DFT results

Crystal, Symmetry, System, Method, Result
TaWMo2Si8, Cmm2, at 3 GPa, PBEsol, unit cell dimension a 4.527 Å; unit-cell parameter b 7.876 Å; length of lattice vector c 9.043 Å; ρ 8.049 g/cm³; mean NN distance 2.599 Å; minimum first-shell distance around Si 2.583 Å
K2NiF4-type Sr2ZrO4, -, +1% uniaxial strain along [110], r2SCAN, unit cell dimension a 4.136 Å; length of lattice vector c 12.76 Å; ρ 5.030 g/cm³; mean NN distance 2.173 Å; minimum first-shell distance around Sr 2.399 Å; largest Sr–ligand distance in the first coordination shell 2.399 Å
BaHfNi4Al6, P6/mmm, -1% uniaxial strain along [1-100], PBEsol, unit cell dimension a 5.240 Å; length of lattice vector c 7.939 Å; ρ 6.218 g/cm³; mean NN distance 2.548 Å; minimum first-shell distance around Ni 2.431 Å; largest Ni–ligand distance in the first coordination shell 2.572 Å
ordered InP0.4As0.6, Imm2, +1% biaxial strain in the (010) plane, PBE, unit cell dimension a 4.354 Å; unit-cell parameter b 21.42 Å; length of lattice vector c 6.149 Å; ρ 4.985 g/cm³; mean NN distance 2.627 Å; minimum first-shell distance around In 2.595 Å